With DFT-PBEsol, we obtain for NiSi2 (Fm-3m) (C1 fluorite lattice, fully relaxed shear along [110] on the (001) plane) (remark: past the first instability in r2SCAN) a shear stress (true) at 31.5% applied shear strain of 17.4 GPa, a shear stress (true) at 33.2% applied shear strain of 16.9 GPa and a shear stress (true) at 35% applied shear strain of 14.6 GPa.

Calculations on Ti5Si3 (P63/mcm) (Mn5Si3-type, (01-10)[0001] shear, other stress components relaxed) with DFT-r2SCAN yield a shear stress (true) at 21% applied shear strain of 17.5 GPa, a shear stress (true) at 22.8% applied shear strain of 17.9 GPa, a shear stress (true) at 24.5% applied shear strain of 18.0 GPa, a shear stress (true) at 25.4% applied shear strain of 17.8 GPa, a shear stress (true) at 26.2% applied shear strain of 17.1 GPa and a shear stress (true) at 28% applied shear strain of 15.7 GPa.

Calculations on CuAl2 (I4/mcm) (C16-type, sheared along [001] on the (110) plane, remaining stresses relaxed to zero) with RPBE (remark: past the first instability in r2SCAN) yield a shear stress (true) at 24.5% applied shear strain of 6.63 GPa, a shear stress (true) at 25.4% applied shear strain of 6.64 GPa, a shear stress (true) at 26.2% applied shear strain of 6.66 GPa, a shear stress (true) at 28% applied shear strain of 6.81 GPa, a shear stress (true) at 31.5% applied shear strain of 7.21 GPa and a shear stress (true) at 33.8% applied shear strain of 7.29 GPa.

With DFT-PBEsol, we obtain for RuO2 (P42/mnm) (rutile-type lattice, shear plane (110), shear direction [001], with relaxation of all other stresses) a shear stress (true) at 1.4% applied shear strain of 1.62 GPa, a shear stress (true) at 3.5% applied shear strain of 4.05 GPa, a shear stress (true) at 7% applied shear strain of 8.08 GPa, a shear stress (true) at 10.5% applied shear strain of 12.1 GPa, a shear stress (true) at 14% applied shear strain of 16.0 GPa and a shear stress (true) at 17.5% applied shear strain of 19.8 GPa.

With DFT-r2SCAN, we obtain for ZrC (Fm-3m) (under (001)[110] shear, all other stress components relaxed) a shear stress (true) at 1.4% applied shear strain of 2.29 GPa, a shear stress (true) at 3.5% applied shear strain of 5.73 GPa, a shear stress (true) at 7% applied shear strain of 11.4 GPa, a shear stress (true) at 10.5% applied shear strain of 16.6 GPa, a shear stress (true) at 14% applied shear strain of 21.1 GPa and a shear stress (true) at 17.5% applied shear strain of 24.9 GPa.

With RPBE, we obtain for CoAl (Pm-3m) (under (001)[100] shear, all other stress components relaxed) a shear stress (true) at 1.4% applied shear strain of 1.90 GPa, a shear stress (true) at 3.5% applied shear strain of 4.72 GPa, a shear stress (true) at 7% applied shear strain of 9.27 GPa, a shear stress (true) at 10.5% applied shear strain of 13.5 GPa, a shear stress (true) at 14% applied shear strain of 17.2 GPa and a shear stress (true) at 17.5% applied shear strain of 20.3 GPa.

With DFT-PBEsol, we obtain for Sn (I41/amd) (tI4 white-tin structure, shear on (010) along [100], others relaxed) a shear stress (true) at 1.4% applied shear strain of 0.35 GPa, a shear stress (true) at 3.5% applied shear strain of 0.84 GPa, a shear stress (true) at 5.2% applied shear strain of 1.22 GPa, a shear stress (true) at 7% applied shear strain of 1.55 GPa and a shear stress (true) at 7.4% applied shear strain of 1.61 GPa.

With rev-vdW-DF2, we obtain for WSe2 (P63/mmc) (2H, relaxed (pure) shear in the (0001)[2-1-10] system) a shear stress (true) at 1.4% applied shear strain of 0.19 GPa, a shear stress (true) at 3.5% applied shear strain of 0.43 GPa, a shear stress (true) at 5.2% applied shear strain of 0.54 GPa, a shear stress (true) at 6.1% applied shear strain of 0.57 GPa, a shear stress (true) at 7% applied shear strain of 0.57 GPa and a shear stress (true) at 7.9% applied shear strain of 0.57 GPa.

With RPBE, we obtain for HfN (Fm-3m) (in shear on (110) along [1-10], other stresses relaxed) a shear stress (true) at 1.4% applied shear strain of 3.19 GPa, a shear stress (true) at 3.5% applied shear strain of 7.71 GPa and a shear stress (true) at 7% applied shear strain of 14.5 GPa.

With DFT-r2SCAN, we obtain for Ru (P63/mmc) (under (11-22)[-1-123] shear, all other stress components relaxed) a shear stress (true) at 1.4% applied shear strain of 3.08 GPa, a shear stress (true) at 3.5% applied shear strain of 7.72 GPa and a shear stress (true) at 7% applied shear strain of 15.1 GPa.

Calculations on SiO2 (P41212) (α-cristobalite, shear on (010) along [100], other stresses relaxed) with DFT-r2SCAN (remark: past the peak, where the crystal may have given way; past the first instability in r2SCAN) yield a shear stress (true) at 56.9% applied shear strain of 13.2 GPa.

With DFT-r2SCAN, we obtain for Cu3Sn (Pmmn) (D0a with b < c < a, relaxed shear, slip plane (010), shear direction [001]) a shear stress (true) at 1.4% applied shear strain of 0.80 GPa, a shear stress (true) at 3.5% applied shear strain of 1.91 GPa, a shear stress (true) at 7% applied shear strain of 3.51 GPa, a shear stress (true) at 8.8% applied shear strain of 4.16 GPa, a shear stress (true) at 10.5% applied shear strain of 4.68 GPa and a shear stress (true) at 12.2% applied shear strain of 4.80 GPa.

With RPBE, we obtain for CdTe (F-43m) (under (110)[001] shear, all other stress components relaxed) a shear stress (true) at 21% applied shear strain of 3.65 GPa, a shear stress (true) at 24.5% applied shear strain of 4.22 GPa, a shear stress (true) at 26.2% applied shear strain of 4.47 GPa, a shear stress (true) at 28% applied shear strain of 4.62 GPa, a shear stress (true) at 28.9% applied shear strain of 4.52 GPa and a shear stress (true) at 29.8% applied shear strain of 1.02 GPa.

Calculations on an ordered alloy with germanium at a site fraction x = 1/8 on the indium sublattice of InP (F-43m) (charge-neutral In7GeP8 cell with F-43m symmetry, sheared on the (111) plane in the [11-2] direction, remaining stresses relaxed to zero) with DFT-r2SCAN yield a shear stress (true) at 42% applied shear strain of 3.84 GPa.

With RPBE, we obtain for Ag (Fm-3m) (in shear on (111) along [1-10], other stresses relaxed) (remark: so low a stress is rough, and there may be a later peak) a shear stress (true) at 17.5% applied shear strain of 1.07 GPa.

With DFT-PBEsol, we obtain for CaO (Fm-3m) (under (111)[11-2] shear, all other stress components relaxed) (remark: past the first instability in r2SCAN) a shear stress (true) at 42% applied shear strain of 21.6 GPa, a shear stress (true) at 45.5% applied shear strain of 21.5 GPa and a shear stress (true) at 49% applied shear strain of 21.1 GPa.

With DFT-PBEsol, we obtain for NaCl (Fm-3m) (in shear on (111) along [11-2], other stresses relaxed) a shear stress (true) at 21% applied shear strain of 3.37 GPa and a shear stress (true) at 24.5% applied shear strain of 3.77 GPa.

Calculations on AlAs (F-43m) (shear plane (111), shear direction [11-2], constant isotropic confining pressure 4 GPa, all other stresses relaxed, stress and strain zeroed after pressurization) with RPBE yield a shear stress (true) at 21% applied shear strain of 4.26 GPa, a shear stress (true) at 24.5% applied shear strain of 4.56 GPa, a shear stress (true) at 28% applied shear strain of 4.75 GPa, a shear stress (true) at 31.5% applied shear strain of 4.78 GPa, a shear stress (true) at 35% applied shear strain of 4.73 GPa and a shear stress (true) at 38.5% applied shear strain of 4.55 GPa.

With RPBE, we obtain for CdS (P63mc) (wurtzite, (0001)[2-1-10] shear, all other stress components relaxed) a shear stress (true) at 1.4% applied shear strain of 0.21 GPa, a shear stress (true) at 3.5% applied shear strain of 0.53 GPa, a shear stress (true) at 7% applied shear strain of 1.04 GPa, a shear stress (true) at 10.5% applied shear strain of 1.52 GPa, a shear stress (true) at 14% applied shear strain of 1.97 GPa and a shear stress (true) at 17.5% applied shear strain of 2.36 GPa.

Calculations on ZnS (F-43m) (under (111)[11-2] shear, all other stress components relaxed) with RPBE yield a shear stress (true) at 1.4% applied shear strain of 0.34 GPa, a shear stress (true) at 3.5% applied shear strain of 0.81 GPa, a shear stress (true) at 7% applied shear strain of 1.54 GPa, a shear stress (true) at 10.5% applied shear strain of 2.18 GPa, a shear stress (true) at 14% applied shear strain of 2.73 GPa and a shear stress (true) at 17.5% applied shear strain of 3.21 GPa.

With RPBE, we obtain for an ordered alloy with Y on 1 of 4 Al sites in AlN (P63mc) (wurtzite structure, neutral Al3YN4 cell of symmetry P3m1, Y fills whole (0001) planes, in shear on (10-10) along [-12-10], other stresses relaxed) (remark: the cell distorts with no load, and only one orientation of that was followed; a plane has slipped, so the cell is no longer wurtzite) a shear stress (true) at 21% applied shear strain of 13.2 GPa and a shear stress (true) at 24.5% applied shear strain of 12.9 GPa.

Calculations on BAs (F-43m) (under (111)[1-10] shear, all other stress components relaxed) with DFT-PBEsol yield a shear stress (true) at 1.4% applied shear strain of 1.62 GPa, a shear stress (true) at 3.5% applied shear strain of 4.01 GPa, a shear stress (true) at 7% applied shear strain of 7.89 GPa, a shear stress (true) at 10.5% applied shear strain of 11.4 GPa, a shear stress (true) at 14% applied shear strain of 14.2 GPa and a shear stress (true) at 17.5% applied shear strain of 16.4 GPa.

Calculations on InSb (F-43m) (in shear on (111) along [11-2], other stresses relaxed) with RPBE yield a shear stress (true) at 21% applied shear strain of 2.16 GPa, a shear stress (true) at 24.5% applied shear strain of 2.32 GPa, a shear stress (true) at 28% applied shear strain of 2.42 GPa, a shear stress (true) at 31.5% applied shear strain of 2.46 GPa, a shear stress (true) at 35% applied shear strain of 2.43 GPa and a shear stress (true) at 38.5% applied shear strain of 2.35 GPa.

With DFT-r2SCAN, we obtain for Ge3N4 (P63/m) (β-Si3N4 type, pure shear stress on the (0001) plane in the [-12-10] direction) a shear stress (true) at 21% applied shear strain of 13.8 GPa, a shear stress (true) at 24.5% applied shear strain of 15.8 GPa and a shear stress (true) at 24.9% applied shear strain of 15.8 GPa.